(100)-oriented ZrPtSi2 surface (Pmn21), slab thickness = 8.1 Å; rev-vdW-DF2; near-Fermi-level density of states (DOS, window half-width ≈ 0.2 eV): 0.377 states/eV per atom
LiAg3Pd2H4 (Amm2); DFT (PBEsol); near-Fermi-level density of states (DOS, window half-width ≈ 0.2 eV): 0.148 states/eV per atom
Ge2P2Te (P-3m1), 2D form, thickness of 2 layers; rSCAN; near-Fermi-level density of states (DOS, window half-width ≈ 0.2 eV): 0.390 states/eV per atom
TaC, (110) film, about 9 Å thick, with Hf for the outermost Ta; DFT (PBE); near-Fermi-level density of states (DOS, window half-width ≈ 0.2 eV): 0.368 states/eV per atom